Calculations on La4GePTe2 (Cmmm) with DFT-r2SCAN yield a cell parameter a of 8.982 Å, a b of 12.65 Å, a length of lattice vector c of 4.489 Å, a density of 5.954 g/cm^3, a mean nearest-neighbour distance of 3.157 Å and an average bond length from La to its 6 closest atoms of 3.171 Å.